First-principles data

With GGA-PBEsol, we obtain for CsCl-type MnPd (-1% biaxial strain in the (110) plane) (remark: not the ground state; without LO-TO splitting) a highest optical phonon frequency at Γ of 224 1/cm.